First-principles data

Within DFT (r2SCAN), the GeO2/Ge(001) heterojunction with B replacing an interfacial Ge atom (0.78×10¹⁴ per cm²) (remark: an idealized interface; this method failed its lab check) is found to have an energy of segregation from the germanium interior to the interface of -2.09 eV.
Within r²SCAN+rVV10, trigonal TiTe2 (0001)/rhombohedral RbIO3 (11-20) is found to have a shortest nearest-neighbor distance across the interface of 3.08 Å and an interface dipole Δ of 0.05 eV.
Within DFT (r2SCAN), the AlGaN2 (000-1)–HfSi2 interface is found to have an interface energy of 0.20 J/m^2.
Within r²SCAN+rVV10, cubic ScPt (110)/tetragonal Zr3GeO8 (101) (remark: this method failed a lab check: work of separation) is found to have a work of interfacial separation of 2.63 J/m^2.
Within r²SCAN+rVV10 with HSE06 band edges, monolayer α-In2Se3 (tetrahedral In down) on Ni(100) (remark: the sheet didn't stay whole; this method failed a lab check: a barrier's change between two contacts, against spectra) is found to have an n-type barrier height of 0.268 eV and a p-type barrier height of 1.269 eV.
Within r²SCAN+rVV10, a HfSSe/Bi2Te2S van der Waals heterostructure is found to have a binding energy Eb of 13.93 meV/Å^2, an interlayer spacing of 3.54 Å and an interface dipole Δ of 0.082 eV.
P-doped IrSi(001)/Si(111) interface (P on Si site) (1.3×10¹⁴ per cm²) was studied in hybrid DFT (HSE06) (remark: an idealized interface; the same calculation in r2SCAN failed its lab check), where its electron injection barrier at the contact equals 0.26 eV and its hole Schottky barrier height equals 0.89 eV.
Within DFT (r2SCAN), the β-Ga2O3 (-201)–Ir interface is found to have an interface energy of 2.51 J/m^2.
cubic CaF2 (111)/tetragonal Mo2N (101) was studied in r²SCAN+rVV10 (remark: an idealized interface; this method failed its lab check), where its frozen-ion inverse interfacial capacitance equals 0.7 m²/F and its EOT increase with ions held fixed equals 0.3 Å.
Within r²SCAN with HSE06 band edges, LaSi2 on 3C-SiC(110) (remark: this method failed its lab check) is found to have an n-type barrier height of 0.37 eV and a p-type barrier height of 1.85 eV.
a cubic PbS (100)/orthorhombic SiS2 (010) heterostructure was studied in r²SCAN+rVV10 with HSE06 band edges, where its ΔEv (film relative to the substrate) equals 2.61 eV.
Within r²SCAN+rVV10, cubic InTe (111)/hexagonal CdSe (0001)A (remark: this method failed a lab check: work of separation) is found to have a work of interfacial separation of 0.62 J/m^2.
Within DFT (r2SCAN), the amorphous Al2O3/Rh3Ti interface (remark: a learned potential made the glass) is found to have a work function of the metal surface exposed by separating the interface of 4.279 eV and a work of separation with slabs frozen at the interface geometry of 1.915 J/m^2.
Within r²SCAN+rVV10, Pa-3 PdSb2(100) on F-43m BP(100) is found to have a shortest nearest-neighbor distance across the interface of 2.24 Å and an interface dipole Δ of -0.81 eV.
B-doped NiGe(101)/Ge(111) interface (B on Ge site) (1.79×10¹⁴ per cm²) was studied in hybrid DFT (HSE06) (remark: the Fermi level reaches a band edge; an idealized interface; the same calculation in r2SCAN failed its lab check), where its electron injection barrier at the contact equals 0.74 eV and its hole Schottky barrier height equals 0.01 eV.
Within r²SCAN with HSE06's opening, amorphous SiO2/largely crystalline HfO2 with a mixed oxide layer of 50% Ge and 50% Sr at 3.6×10¹⁴ cations/cm² (remark: a learned potential made the glass; this method failed its lab check) is found to have a calculated VBM-to-CBM gap of the slab of 4.928 eV.
the Zn0.875Cd0.125Se0.0625Te0.9375/In0.125Al0.875As0.125Sb0.875 heterojunction on CdSe(110) was studied in HSE06 + spin-orbit coupling (remark: this method failed a lab check: barrier for electrons), where its ΔEc (second layer relative to the first layer) equals 0.094 eV.
TiO2 (112) [I4_1/amd]/orthorhombic Sb2S3 (100) was studied in r²SCAN+rVV10, where its work of interfacial separation equals 0.24 J/m^2, its shortest nearest-neighbor distance across the interface equals 2.52 Å and its interface dipole Δ equals 0.38 eV.
Within DFT (r2SCAN), Br in Ti is found to have a SFE change per unit solute content of -26.351 mJ/m² per at.%, a γ_SFE (pure host metal) of 349.498 mJ/m² and a volume misfit of the solute atom of 1.038 Å3.
the amorphous ZrO2/NiTi interface was studied in r²SCAN with HSE06 band edges (remark: a learned potential made the glass; doubtful), where its p-type barrier height equals 4.048 eV.
Within r²SCAN with HSE06 band edges, Y3Ge5 on H-terminated diamond(001) (remark: this method failed its lab check) is found to have an n-type barrier height of 3.69 eV and a p-type barrier height of 1.60 eV.
the amorphous ZrO2/crystalline Ta3MoN4 interface, with 4.5 O/nm² at the interface was studied in r²SCAN with HSE06 band edges (remark: a learned potential made the glass; doubtful), where its p-type barrier height equals 3.52 eV.
Within DFT (r2SCAN), the GaN (0001)–NbRh interface is found to have an interface energy of 0.52 J/m^2.
Within r²SCAN+rVV10, tetragonal SrTiN2 (001)/orthorhombic SrSnO3 (010) is found to have a work of interfacial separation of 3.36 J/m^2, a shortest nearest-neighbor distance across the interface of 2.13 Å and an interface dipole Δ of -1.72 eV.